DFT results

| Compound | Symmetry | System | Functional | Remark | Result |
|---|---|---|---|---|---|
| HgMg<sub>3</sub>Se<sub>4</sub> | Pmn2<sub>1</sub> | Au-for-Hg substitution, substituted fraction x = 1/4 | PBEsol+U | - | total spin magnetic moment of the cell 0.991 μ_B; largest atomic spin magnetic moment 0.239 μ_B |
| SnZnRh<sub>4</sub>Sc<sub>2</sub> | R-3m | Al-for-Zn substitution, substituted fraction x = 1/4 | HSE06 | - | density of states N(E) averaged over approximately E<sub>F</sub> ± 0.4 eV 0.289 states/eV per atom |
| In<sub>5</sub>Ti<sub>2</sub> | P4/mbm | Hf-for-Ti substitution, substituted fraction x = 1/8 | PBEsol | - | density of states N(E) averaged over approximately E<sub>F</sub> ± 0.4 eV 0.654 states/eV per atom |
| distrontium divanadate(110) slab | C2/m | 5.9 Å slab | r2SCAN | - | E<sub>vac</sub> − E<sub>CBM</sub> 2.61 eV |
| CuAu<sub>3</sub> | Pm-3m | Mn-for-Cu substitution, doped with 25% manganese | r2SCAN | - | lattice parameter a 4.028 angstrom; average nearest-neighbor distance at the 12-coordinate dopant site 2.857 angstrom; volume change per atom 1.381 % |
| TiTa3Co7Cu | P3m1 | Ni substituting for Co (next to 6 Co), 1 in 21 | PBEsol | - | ΔE<sub>sub</sub> 0.06 eV |
| W<sub>2</sub>Ti(001) slab | I4/mmm | 9.5 Å slab | EAM (force field) | - | specific surface energy 3.38 J/m² |
| Cr3Fe3GeAs2 | P-62m | (10-10) surface, 5.1 Å film | PET-OMat-S (machine-learned potential) | - | specific surface energy 1.65 J/m² |
| Al<sub>4</sub>GaP<sub>4</sub>As | Imm2 | - | N12-SX | - | computed lowest direct bandgap 2.136 eV; reciprocal of the direction-averaged inverse hole effective mass 0.385 m_e |
| InCuPd<sub>4</sub> | C2/m | - | r2SCAN | - | lattice parameter a 8.886 angstrom; unit cell dimension b 3.818 angstrom; c-axis lattice parameter 5.651 angstrom |
| InCuRhZr(110) slab | F-43m | 9.1 Å slab | r²SCAN+D3(BJ) | - | specific surface energy 1.90 J/m² |
| MgYPd4Sn2 | R-3m | (10-10) surface, 6.7 Å film | HISS | - | density of states N(E) averaged over approximately E<sub>F</sub> ± 0.2 eV 0.373 states/eV per atom |
| Cu<sub>2</sub>Sc<sub>2</sub>Si<sub>3</sub> | P2<sub>1</sub>/m | neutral Si-site vacancy (6-fold site), 28-atom host supercell, chemical potentials taken from the elemental phases | r2SCAN | - | E<sub>f</sub> 2.45 eV |
| stannite CdCu<sub>2</sub>SiTe<sub>4</sub> | I-42m | - | HSE06 | - | computed maximum gap around the Fermi energy 1.269 eV; computed energy of the lowest unoccupied state relative to the highest occupied state 1.269 eV |
| PuOsB2 | Pnma | W substituting for Pu, 1 in 8 | rVV10 | doubtful: it includes the strain energy of another functional's geometry | ΔE<sub>sub</sub> 2.15 eV |
| Hg<sub>3</sub>BeS<sub>4</sub> | P-43m | - | HSE12 | - | reciprocal of the direction-averaged inverse hole effective mass 0.859 m_e |
| anti-CdI2-type dititanium monoxide | - | Au-for-Ti substitution, doped with 25% gold | r2SCAN | - | density of states N(E) averaged over approximately E<sub>F</sub> ± 0.4 eV 0.591 states/eV per atom |
| YNiF5 | C2/c | (100) surface, 8.1 Å film | HSE06 | not the ground state | specific surface energy 0.91 J/m² |
| Au4Ag3In2 | C2/m | - | PET-MAD-S 1.6 (machine-learned potential) | - | cell volume per atom 18.5 Å³ per atom |
| Mn5Fe2Ni3 | Cmmm | - | HSE06 | - | computed band-gap energy 0.00 eV |
| Cu<sub>5</sub>Pd | Cmmm | - | PBEsol | - | density of states N(E) averaged over approximately E<sub>F</sub> ± 0.4 eV 0.319 states/eV per atom |
| Rb4IrO4 | I4/m | - | PBEsol | not the ground state | magnetic moment per atom 0.33 Bohr magnetons per atom |
| AuLa(001) slab | Pnma | 11.8 Å slab | PBEsol | - | computed band-gap energy 0.00 eV |
| GaTi<sub>3</sub>N<sub>2</sub> | P6<sub>3</sub>/mmc | neutral Ga-site vacancy, 48-atom supercell | r2SCAN | - | density of states N(E) averaged over approximately E<sub>F</sub> ± 0.4 eV 0.532 states/eV per atom |
| Sn<sub>2</sub>Pb<sub>2</sub>TeS<sub>3</sub> | P4/mmm | - | MS1 | - | cell volume per atom 27.7 Å³ per atom |
| Ga<sub>2</sub>Cu<sub>4</sub>Au<sub>5</sub>(001) slab | C2/m | 9.6 Å slab | r²SCAN-L | - | vacuum work function 4.57 eV |
| Sn<sub>2</sub>CdMgPb<sub>2</sub>Se<sub>6</sub> | C2 | - | PBEsol | doubtful: it relaxed to a cell whose proportions differ from the given one's by over 8% | strong-absorption onset (α = 10 μm⁻¹) 1.214 eV; spectral reflectance at 589 nm 55.32 %; n at 589 nm 5.335; extinction coefficient at 589 nm 2.763; n at 193 nm 1.293; extinction coefficient at 193 nm 1.868 |
| HgCu<sub>2</sub>Br<sub>3</sub>I | P1 | neutral Br-on-I antisite, 35-atom host supercell, chemical potentials taken from the elemental phases | rev-vdW-DF2 | doubtful: it includes the strain energy of another functional's geometry | E<sub>f</sub> -0.14 eV |
| RuFe<sub>5</sub>Ti<sub>3</sub>Ge<sub>3</sub> | Imm2 | - | WC | doubtful: it includes the strain energy of another functional's geometry | E<sub>f</sub> -0.51 eV/atom |
| Sc6BiO12 | R-3 | - | PBEsol | - | density of states N(E) averaged over approximately E<sub>F</sub> ± 0.4 eV 0.564 states/eV per atom |
| Cu2MoSe4 | I-42m | - | rVV10 | - | cell volume per atom 23.9 Å³ per atom |
| AlZnY<sub>2</sub>(110) slab | Fm-3m | 7.5 Å slab | mBEEF | - | vacuum work function 3.80 eV |